{"formula": "c-silicon", "case": "C–Pt defect pair (C_Si–Pt_Si), in its lowest form at each charge", "xc": "HSE06", "transition level ε(0/−) measured from the VBM [eV]": 0.95, "pressure coefficient of ε(0/-1) − E_V [meV/GPa]": 2, "linear pressure coefficient of E_CBM − ε(0/-1) [meV/GPa]": -20}
{"formula": "amorphous indium zinc oxide with an atomic In:Zn ratio of 5:1", "case": "In atom (with a share of the trapped electrons; neighbours O at 2.16, 2.26, 2.26 and 2.37 Å; H at 2.21 Å; nearest metal In at 2.77 Å; 1.86 Å from the defect) at an O vacancy holding one H (charge -1; as H on metal; the missing O was bonded to 4 In; nearest metals In at 1.9 Å, In at 2.0 Å, In at 2.3 Å, In at 2.9 Å and Zn at 3.7 Å)", "xc": "LAK ΔSCF on r2SCAN geometries", "remark": "not checked against measurements; a learned potential made the glass; it may ionize in a larger cell; metals trap two of the electrons, and in HSE06 such forms are almost never as stable as charge +1; without the cell's charged background, about 0.2 eV higher per unit of positive charge", "In 3d core-level binding energy shift relative to the In average in the defect-free film [eV]": -0.24}
{"formula": "2H-aluminum nitride", "case": "Y–H defect pair (Y_Al–H_i), charge +1, Cs symmetry, local vibrational mode: the 2nd highest of 4, a bend or wag of H across its bond to N", "xc": "PBEsol at r2SCAN's lattice", "harmonic frequency [1/cm]": 983}
{"formula": "Ta(CH3O)4(NH)* → Ta(CH3O)3(NH)* + CH3O* on TaN(10-11) (ε phase, N-term.)", "xc": "harmonic transition-state theory on optB88-vdW//rev-vdW-DF2", "remark": "the same calculation in rev-vdW-DF2 missed its lab check on barriers; the barrier may be too low, as DFT didn't follow the whole path", "log10 k_f(200 °C) in s⁻¹": 12.3, "log10 k_f(300 °C) in s⁻¹": 12.5, "log10 k_f(400 °C) in s⁻¹": 12.6, "log₁₀(k_−1/s⁻¹), reverse step, per site with θ = 1 for each reacting adsorbate, T = 300 °C": 1.7}
{"formula": "zircon-type ZrSiO4", "case": "Na atom occupying a Zr lattice site", "xc": "HSE06", "nearest-neighbour distance d_NN of Na (neighbour: O), charge +1 [Å]": 2.14, "displacement of Na from the lattice site in charge state +1 [Å]": 0.20, "nearest-neighbour distance d_NN of Na (neighbour: O), charge -1 [Å]": 2.15, "displacement of Na from the lattice site in charge state -1 [Å]": 0.22, "nearest-neighbour distance d_NN of Na (neighbour: O), charge -3 [Å]": 2.24, "displacement of Na from the lattice site in charge state -3 [Å]": 0.00}
{"formula": "pristine Pt(111)", "case": "surface Pt atom (bonded to H and 9 Pt; level with the adsorbate-free surface's top heavy atom; one of 3 alike) beside adsorbed atomic H, coverage 0.94 per nm²", "xc": "RPBE ΔSCF on r2SCAN+rVV10 geometries", "E_B(Pt 4f7/2) (E_F = 0, calibrated to one experimental line) [eV]": 70.83, "platinum 4f7/2 core-electron binding energy shift (ΔCEBE) from the same level in the substrate [eV]": -0.24}
{"formula": "ZB gallium arsenide", "case": "Si–Si defect pair (Si_As–Si_As), in its lowest form at each charge", "xc": "DD-r2SCAN", "algebraically smallest eigenvalue of P_ij, the elastic dipole tensor, in the 0 charge state (positive if the crystal expands) [eV]": -9.6, "middle principal value of the elastic dipole tensor P_ij at q = 0 (positive = expands the crystal) [eV]": 2.7, "largest principal value of the elastic dipole tensor in charge state 0 (positive for lattice expansion) [eV]": 4.4}
{"formula": "F-43m AlP with [Si_Al] = 1.5×10²¹ cm⁻³ (6.25% of Al sites)", "case": "periodic array of neutral dopants, at the undoped r2SCAN lattice, no spin-orbit coupling", "xc": "LAK on r2SCAN geometries", "remark": "the same calculation in HSE06 missed its lab check", "computed ΔE_g on doping (host-like band edges) [eV]": -0.041}
{"formula": "regular O site near the amorphous Al2O3/SnO(001) interface", "case": "3.8 Å into the amorphous Al2O3 from interface 2, total charge +1, reaction: O-H → H on another O, sought towards the channel's middle", "xc": "HSE06+D3(BJ) + transition-state theory with a kT/h prefactor", "remark": "one path at one site in one model; an end point may not be fully relaxed; the path dips below its end; not checked against measurements", "log10(k_reverse [s⁻¹]) at 125 °C, incl. ZPE": 0.1, "log10(k_reverse [s⁻¹]) at 400 °C, incl. ZPE": 5.6}
{"formula": "Si substituting for Se in free-standing monolayer 1T-HfSe2", "xc": "rev-vdW-DF2", "remark": "such values missed their lab check", "transition level ε(2+/+) measured from the VBM [eV]": 0.16, "transition level ε(2+/+) measured down from the CBM [eV]": 0.41, "(+2/+1) charge transition level relative to the vacuum level [eV]": -5.54, "transition level ε(+/0) measured from the VBM [eV]": 0.23, "transition level ε(+/0) measured down from the CBM [eV]": 0.34, "(+1/0) charge transition level relative to the vacuum level [eV]": -5.46}
{"formula": "Cl_O in a-InGaZnO4", "case": "at an O site originally bonded to Ga at 1.92 Å, Zn at 1.94 Å, Zn at 1.99 Å, Zn at 2.06 Å", "xc": "DD-PBE0", "remark": "a learned potential made the glass; not checked against measurements; one site in one model", "Fermi level, counted upwards from the conduction band minimum, at which the ion takes two electrons and parts into a neutral O vacancy and a distant ion (charge +1) [eV]": 0.63}
{"formula": "H2O* + I* → HI* + OH* on Al/Cu-terminated θ-CuAl2(101)", "xc": "RPBE//rev-vdW-DF2", "remark": "not checked against measurements", "ΔE_rxn (species adsorbed separately) [eV]": 0.81}
{"formula": "MnCl2 (10-14)", "case": "reaction Mn(OH)* + Cl* + H2O(g) → Mn(OH)2* + HCl(g) at a top Mn atom (originally bonded to 5 Cl), 1.58 nm² cell", "xc": "r2SCAN+rVV10", "remark": "not checked against measurements", "ΔE_rxn for the ligand-uptake step [eV]": 0.49}
{"formula": "amorphous indium zinc oxide with an atomic In:Zn ratio of 1:1", "case": "O atom (bonded to 2 In and 1 Zn; 3.00 Å from the defect) at an O vacancy holding one H (charge +1; as H on metal; the missing O was bonded to 1 In and 3 Zn; nearest metals In at 1.8 Å, Zn at 2.1 Å, Zn at 2.3 Å, Zn at 3.1 Å and Zn at 3.3 Å)", "xc": "r2SCAN", "remark": "such values missed their lab check; a learned potential made the glass; includes a lasting rearrangement of the glass", "¹⁷O quadrupole coupling constant (C_Q) [MHz]": 5.19, "EFG tensor asymmetry": 0.30}
{"formula": "bare W(110) surface", "case": "reaction AlMe* → Al* + Me* (further dissociation; following AlMe3 → AlMe2* + Me* and then AlMe2* → AlMe* + Me*; the grafted Al is bonded to four W of the surface), 1.13 nm² cell", "xc": "RPBE//r2SCAN+rVV10", "remark": "not checked against measurements", "reaction energy ΔE [eV]": 0.99, "E_rxn to the product, at the best site located [eV]": 0.55}
{"formula": "Ru(acac)3 adsorbed on Al/Ru-terminated RuAl(110)", "case": "acac: acetylacetonate", "xc": "detailed balance with unit sticking on optB88-vdW//rev-vdW-DF2", "remark": "the same calculation in rev-vdW-DF2 missed its lab check on binding energies", "log10 k_des (s⁻¹) at 200 °C": -20.4, "log10 k_des (s⁻¹) at 300 °C": -12.9, "log10 k_des (s⁻¹) at 400 °C": -7.7}